First-principles data

| Compound | System | Method | Remark | Shift of the vacuum level from the unmodified surface (against the potential deep in the slab) [eV] |
|---|---|---|---|---|
| initially clean GaAs(110) after adsorption of 22.2 F atoms per nm² | surface area of 1.35 nm² per cell | HSE06//r2SCAN+rVV10 | a rebuilt layer, which a real surface needn't reach; r2SCAN+rVV10 missed its lab check on level shifts | 2.56 |
| initially clean InP(110) after adsorption of 1.4 Br atoms per nm² | surface area of 1.47 nm² per cell | HSE06//r2SCAN+rVV10 | r2SCAN+rVV10 missed its lab check on level shifts | 0.41 |
| GaN(10-10) bearing one F on each top Ga and one H on each top N, with 3.0 × 10¹⁴ N cm⁻² replaced by 3 F each | surface area of 0.99 nm² per cell | RPBE//r2SCAN+rVV10 | a rebuilt layer, which a real surface needn't reach | 0.39 |
| initially bare hexagonal La2O3(0001) after adsorption of 3.3 HBr per nm² | surface area of 1.20 nm² per cell | r2SCAN+rVV10 | a rebuilt layer, which a real surface needn't reach | 0.83 |